Calculations on dissociation of adsorbed N2H4 into 2 adsorbed NH2 on Rh(111) at a Cl precoverage of 4.0 nm⁻² (surface cell area 1.01 nm²) with harmonic transition-state theory on r2SCAN+rVV10//rev-vdW-DF2 (remark: the same calculation in rev-vdW-DF2 missed its lab check on clean surfaces' barriers; any barrier to entering the layer is left out; the slab's lower magnetic state isn't used) yield a log₁₀ of the reaction probability per gas-surface collision at 300 °C, without blocking by the layer of 0.0.
Calculations on an isolated pair of neutral Zn and As atoms (lowest electronic state found, head-on collision, by centre-of-mass energy) with scalar-relativistic PBE0 (remark: not checked against measurements) yield a distance of closest approach at 1000 eV of 0.575 angstrom and a distance of closest approach at 3000 eV of 0.4002 angstrom.
With PW6B95-D3(BJ)//ωB97X-D3(BJ), we obtain for the reactant complex of the gas-phase protolysis InCl3 + HCOOH → In(HCOO)Cl2 + HCl (singlet) (remark: not checked against measurements) a relative enthalpy at 298 K (vs. separated reactants) of -89.5 kJ/mol.
With ωB97M-V//ωB97X-D3(BJ), we obtain for the gas-phase dissociative ionization e⁻ + GaHF2 → GaHF⁺ + F + 2 e⁻ (remark: not checked against measurements) a thermodynamic energy threshold E_thr at 0 K of 13.32 eV.
With r²SCAN, we obtain for Si in hcp Ru at the symmetric tilt grain boundary with boundary plane (11-22) and rotation axis [1-100] (solute on the roomiest Ru site, 0.95 nm² of boundary per solute atom) (remark: this method missed its lab check) a segregation energy from substitutional solution in bulk ruthenium (negative when the solute is bound) of -0.21 eV.
Calculations on an O atom (bonded to 3 In; 3.38 Å from the defect) at interstitial H (charge +1; as a hydroxyl; nearest metals In at 2.7 Å, In at 2.8 Å, Zn at 2.9 Å, In at 3.2 Å and In at 3.6 Å) in amorphous InGaZnO4 with a low mass density of 4.75 g cm⁻³ with HSE06 on r2SCAN geometries (remark: such values missed their lab check; a learned potential made the glass; includes a lasting rearrangement of the glass; the sign means little, as η is near 1) yield a NQCC C_Q for ¹⁷O of -4.06 MHz.
Calculations on one impact of a neutral 25 eV Ar atom on (100)-oriented Si slab with a 2×1 reconstruction and every dimer atom singly terminated by Cl (incident along the normal, aimed at a point 0.1 Å from the highest Si atom, on a line that passes 0.75 Å from Cl 1.9 Å above the top and 0.10 Å from Si at the top, slab at 0 K) with r2SCAN+rVV10 on r2SCAN geometries (remark: not checked against measurements; a longer run might end differently; one trajectory, not a mean; too near zero to tell its sign) yield a lasting change in total energy on going from the undisturbed target and free incident particle to the relaxed target plus any departed particles at rest of -0.02 eV.
Calculations on the reactant complex of the gas-phase ligand exchange WOCl4 + BH3 → WH(O)Cl3 + BH2Cl (singlet) with ωB97M-V//ωB97X-D3(BJ) (remark: not checked against measurements) yield a relative enthalpy at 298 K (vs. separated reactants) of -42.5 kJ/mol.
With r2SCAN with semicore states, we obtain for an O atom (bonded to 3 In and 1 Ga at 1.99 to 2.36 Å) in amorphous In-Ga-Zn-O (In:Ga:Zn = 3:1:2) (undefected host, quenched structure no. 6) (remark: such values missed their lab check; a learned potential made the glass) a NQCC C_Q for ¹⁷O of -3.30 MHz.
Calculations on the reaction O-H* + Ti(OiPr)4 → O-Ti(OiPr)3* + iPrOH (first ligand exchange) on amorphous HfO2 with 6.7 OH per nm² (1.19 nm² cell) with RPBE//r2SCAN+rVV10 (remark: not checked against measurements; one patch of a glass that a learned potential made) yield an adsorption energy before reaction (negative if bound) of 0.74 eV, a reaction energy from separated reactants to separated products of 0.28 eV, an energy of the separated products relative to the separated reactants, at the best site found of 0.34 eV, a pre-desorption reaction energy, from separated reactants to adsorbed products of 0.71 eV and a product desorption energy of -0.43 eV.
Calculations on an isolated W adatom on a pseudomorphic Nb monolayer on Ta(110) with r2SCAN+rVV10 (remark: not checked against measurements; the added element's arrangement is assumed) yield an adatom migration barrier for hopping in the most favourable direction of 0.570 eV.
Calculations on the gas-phase ligand exchange Si(CH3)3(N(CH3)2) + Zn(C2H5)2 → Si(CH2CH3)(CH3)3 + Zn(N(CH3)2)(C2H5) with ωB97M-V//ωB97X-D3(BJ) yield an Eckart tunnelling correction κ for the highest-energy TS at 100 °C of 1, an Eckart tunnelling correction κ for the highest-energy TS at 200 °C of 1, an Eckart tunnelling correction κ for the highest-energy TS at 300 °C of 1 and an Eckart tunnelling correction κ for the highest-energy TS at 400 °C of 1.
With RPBE//rev-vdW-DF2, we obtain for the dissociation of adsorbed CH3CH2CH2CH2 into adsorbed CH3CH2CH2CH and H on the Al/Ir-terminated IrAl(110) surface (remark: not checked against measurements) an energy of reaction with all species adsorbed separately of -0.02 eV.
With r2SCAN+rVV10//rev-vdW-DF2, we obtain for the reaction 10/3 RhAl(s) + [RhCl(CO)2]2(g) → 4/3 Al2O3(s) + 16/3 Rh(s) + 4 C(s) + 1/3 [AlCl3]2(g) (remark: this method missed its lab check, putting depositions too far uphill) a reaction energy without zero-point or thermal corrections of -11.53 eV, a Gibbs free energy of reaction at 200 °C and 1 bar partial pressure of each gas of -9.98 eV, a Gibbs free energy of reaction at 300 °C and 1 bar partial pressure of each gas of -9.66 eV and a Gibbs free energy of reaction at 400 °C and 1 bar partial pressure of each gas of -9.35 eV.
With r2SCAN+rVV10, we obtain for the H_Se defect in orthorhombic GeAsSe (Pnna) a hydrogen Bader net charge at a total defect charge of +1 of -0.29 e, a hydrogen Bader net charge at a total defect charge of 0 of -0.28 e and a hydrogen Bader net charge at a total defect charge of -1 of -0.30 e.
With PBEsol on HSE06 geometries, we obtain for a V_Ge-V_Si pair in zincblende Si0.5Ge0.5 (F-43m) (an ordered alloy, charge -3, spin 1/2, about C1 symmetry, nucleus: Si with 3 Ge at 2.41 to 2.51 Å, 5.55 Å from the atom with the most spin) (remark: sensitive to the k-mesh; rough, as it's sensitive to the k-mesh; the isotropic part lacks core polarization) an isotropic HFCC of ²⁹Si of 1.11 MHz and a ²⁹Si dipolar hyperfine coupling T (A∥ = a_iso + 2T) of -1.78 MHz.